First-principles data

crystal	system	theory	remark	ECN of cation layer 1 from each surface, averaged over the two sides	ECN of cation layer 2 from each surface, averaged over the two sides	ECN of cation layer 3 from each surface, averaged over the two sides	ECN of cation layer 4 from each surface, averaged over the two sides
freestanding (01-12)-oriented α-Al2O3 (corundum structure, R-3c) film 8 cation layers thick	2 adsorbed HF per face per 24 Å² surface unit cell, indices based on a 4.8 × 4.8 × 13.0 Å unit cell	r2SCAN+rVV10	not checked against measurements	5.2	5.8	5.8	5.8